DFT results

crystal  system  functional  remark  result
gaseous ZrCp(NMe2)  name: (cyclopentadienyl)(dimethylamido)zirconium  ωB97M-V//ωB97X-D3(BJ)  not checked against measurements; a ground state's spin is unsure  adiabatic electron affinity 0.22 eV; anion vertical detachment energy 0.23 eV
tetragonal (P42/nmc) HfO2 with Al on 12.5% of the cation sites, Si on 6.25% of the cation sites and compensating vacancies on 3.12% of the O sites  stress-free, one quasi-random Hf26Al4Si2O62 cell  GGA-PBEsol  the same calculation in r2SCAN+rVV10 missed its lab check; the tetragonal cell is distorted, and is tetragonal only on average  mean static permittivity (at fixed strain) 27.1; lowest principal static permittivity (at fixed strain) 19.0; middle principal static permittivity (at fixed strain) 26.5; highest principal static permittivity (at fixed strain) 35.9
wurtzite ZnO with Li on 16.7% of the cation sites and In on 16.7% of the cation sites  stress-free, one quasi-random Zn32Li8In8O48 cell  DFT-LDA  not checked against measurements; the gap is narrow, which makes responses unsure  electromechanical coupling kt² 21.2 %
gaseous molybdenum hexafluoride (MoF6)  F atom (bonded to Mo; one of 6 alike), isolated molecule  r²SCAN+rVV10  -  bond length F-Mo 1.83 Å